Simulation summary

Nb_Al in a-Al₂O₃ between molybdenum electrodes with (110) surfaces, site 2.4 Å from the electrode's outer plane (interface 1), 4 O neighbours, 8.9×10¹³ /cm²; HSE06 (remark: one site in one model; includes another atom's leaving its site); number of Bader electrons that the electrode gains from the defect: 0.34; Bader charge of the Nb atom: 2.07 e
the reaction Ti(NH2)I3* + H* → Ti(NH2)I2* + HI* on N/Ti-terminated TiN(100); r²SCAN+rVV10//rev-vdW-DF2 (remark: the same calculation in rev-vdW-DF2 missed its lab check; only an estimate, as no saddle converged; the top lies below the separated reactants or products); activation barrier from the separately adsorbed reactants: 2.10 eV
[Ga(H₂O)₆]³⁺ + C₆H₅O⁻ ⇌ [Ga(C₆H₅O)(H₂O)₅]²⁺ + H₂O in water, ligand, in any protonation state: phenolate; r²SCAN-D4/SMD//B3LYP-D4 with no outer waters (remark: the same calculation in ωB97M-V/SMD missed its lab check; the method's mean absolute error on like measurements is 8.8 log units); log10 of the binding constant at 25 °C: 15.9
tetragonal (P42/nmc) phase of Hf₀.₅Zr₀.₅O₂ doped with Mg on 3.12% of cation sites, with 1.56% of the O sites vacant for charge compensation, εxx = εyy = +1% referred to the polar phase's (001) plane, this phase's own lowest-energy orientation, one SQS realization, Zr₁₆Hf₁₅MgO₆₃; PBEsol (remark: the same calculation in r2SCAN+rVV10 missed its lab check; the tetragonal cell is distorted, and is tetragonal only on average); mean static permittivity (at fixed strain): 40.9; static permittivity normal to the film (at fixed strain, with its fourfold axis in the film's plane): 51.6; lowest principal static permittivity (at fixed strain): 20.8; middle principal static permittivity (at fixed strain): 48.8; highest principal static permittivity (at fixed strain): 53.2
first intermediate in the aqueous cleavage of the Si-O bond of SiH-O at a corner of the cage Si4O6, whose other corners bear H (a cluster model of hydrogen silsesquioxane) by water (helped by H3PO4), 3 further explicit waters, etchant at 1 mol/L, associative path; at this point: adduct; B3LYP-D4/C-PCM; Si-O distance (bond to the leaving group): 1.709 Å
β-trisilicon tetranitride, nearest-neighbor P_Si–B_Si pair, charge -1, spin 1/2, about C1 symmetry, nucleus: P with 4 N at 1.67 to 1.79 Å, part of the defect and with the most spin; DD-PBE0 on HSE06 geometries (remark: this charge is never the stable one; the isotropic part lacks core polarization); isotropic ³¹P hyperfine coupling a: 775 MHz; axial ³¹P hyperfine coupling b (A∥ = a + 2b): 112 MHz
gas-phase dissociative ionization e⁻ + Ru(MeCp)H → RuH⁺ + MeCp + 2 e⁻; ωB97M-V//ωB97X-D3(BJ) (remark: not checked against measurements; a ground state's spin is unsure); thermochemical threshold energy at 0 K: 11.95 eV
BuNH2 adsorbed on W(110), with half a layer of O in threefold hollows (2×1), 0.88 intact molecules per nm²; r²SCAN+rVV10; shortest bond from adsorbate N to surface W: 2.32 Å; largest change in C-N bond length on adsorption: 0.033 Å; largest change in C-C bond length on adsorption: -0.016 Å